Computed values

CuPt-ordered GaP0.5As0.5(11-20), 3.9 Å slab | HSE06@PBE | ionization potential 5.79 eV
monoclinic ordered NiGe0.5Si0.5(010) [P21/m], 6.7 Å slab | LDA | work function 4.97 eV
tetragonal RuIrCo3(110) [I4mm], 3.7 Å slab | PBEsol | net magnetic moment 1.06 μB per atom
orthorhombic ZrVSi2 [Pmn21] | PBE | density of states within about 0.2 eV of the Fermi level 0.654 states/eV per atom